First-principles data

HSE06 predicts that an O vacancy near the interface of amorphous SiO2 on amorphous InGaZnO4 (2.2 Å into the amorphous InGaZnO4 from interface 2) (remark: one site in one model; shallow levels aren't counted; the defect moves or rebonds away from this site; a lower structure may be missing) has a most stable charge state over the full E_F range of the a-InGaZnO4 bandgap of 2 e.
HISS predicts that tin on the gallium site with added hydrogen near the interface of a-Al2O3 on a-InGaZnO4 (6.9 Å from interface 1 on the amorphous InGaZnO4 side) (remark: one site in one model; shallow levels aren't counted; includes a wider rearrangement of the stack) has a most stable charge state over the full E_F range of the a-InGaZnO4 bandgap of 2 e.